compound, space group, functional, result
Mg3CdZn2Te6, Pm, SevenNet-0 (machine-learned potential), heat of formation -0.7 eV/atom
SbS, P63/mmc, r2SCAN meta-GGA, "near-Fermi-level density of states (DOS, window half-width ≈ 0.2 eV) 0.443 states/eV per atom; average band velocity magnitude at EF 8.850 10⁵ m/s"